Calculated properties

r²SCAN predicts that trigonal In3NPAs in P3m1, No. 156 has a N(E) within ~0.4 eV of E_F of 0.088 states/eV per atom.

HSE gives the point defect Bi_As^{0} in rhombohedral InGaAsBi in R3m, No. 160 (28-atom cell) (remark: doubtful: the step to a band edge, which was taken from another method's bands, may not hold here) a calculated HOMO-LUMO gap of 0.000 eV.

HSE predicts that the (11-20) trigonal Al2BAs3 surface in P3m1, No. 156 (7.7 Å film) has a valence band maximum below the vacuum level of 5.61 eV.

BLYP gives rhombohedral Cd2TiSnO6 in R3, No. 146 a formation enthalpy of -2.01 eV atom⁻¹.

GGA-PBE gives the point defect Va_As^{0} (site 4 of 6) in monoclinic ordered ZrAs1.5P0.5 in Pm, No. 6 (24-atom cell) an avg. 1NN radial relaxation around the defect (+ outward, − inward) of 0.006 Å and a displacement d_max of the most displaced host atom of 0.139 Å.

revPBE predicts that a neutral Ge vacancy (next to 1 Ge and 3 Sn) in SnGe in P21/m (24-atom cell, Sn-rich) (remark: doubtful: it includes the strain energy of another functional's geometry) has an energy of formation of 1.54 eV.

r2SCAN+D3(BJ) gives a 2D sheet of trigonal Hf3Se5S in P31m, No. 157 (2 layers) a calculated VBM–CBM gap of 1.00 eV.

GGA-PBEsol predicts that the (110) surface of InPbTe2 in P4/mmm (12.6 Å film) (remark: doubtful) has a N(E) within ~0.2 eV of E_F of 0.352 states/eV per atom.

revPBE gives monoclinic HfCl4 in P2/c, No. 13 (remark: doubtful: it includes the strain energy of another functional's geometry) a formation enthalpy of -1.76 eV atom⁻¹. In experiments on it, the formation enthalpy is -233.9 kcal/mol.

GGA-PBE predicts that tetragonal HfSi2N4 in I-42d, No. 122 has a volumetric mass density of 6.486 g/cm^3, a mean NN distance of 1.797 Å, an a of 7.132 Å, a c-axis lattice parameter of 5.853 Å and a mean nearest-neighbour (NN) distance of hafnium for a coordination number of 4 of 2.124 Å.

GGA-PBE gives the (11-20) hexagonal KHgSb surface in P6_3/mmc, No. 194 (9.6 Å film) an E_surf of 0.26 J m⁻².

HSE predicts that the point defect Va_F^{0} in a sheet of CdF2 (36-atom cell) has a net spin magnetic moment per cell of 1 μB and a largest local magnetic moment (spin contribution) of 0.071 μB.

GGA-PBE gives orthorhombic HfTiGe2Si2 in F222, No. 22 a N(E) within ~0.2 eV of E_F of 0.348 states/eV per atom, a modulus of rigidity (Hill average) of 92.14 GPa, a Hill-averaged Young's modulus of 221.6 GPa, a ν (Hill average) of 0.203, a polycrystalline longitudinal sound velocity of 5.811 km s⁻¹ and a speed of sound (shear waves, polycrystal) of 3.548 km s⁻¹.

PBE+D3 predicts that a 2D sheet of Al3BN4 has an electron affinity of 2.40 eV.

HSE06@PBE predicts that the (010) surface of Be3ZnSTeSe2 in Cm (11.4 Å film) has a calculated VBM–CBM gap of 2.49 eV.

revPBE+D3(BJ) gives a neutral Al-on-B antisite in BAlAs2 in P-4m2 (32-atom cell, from the pure elements) (remark: doubtful: it includes the strain energy of another functional's geometry) an energy of formation of -1.74 eV.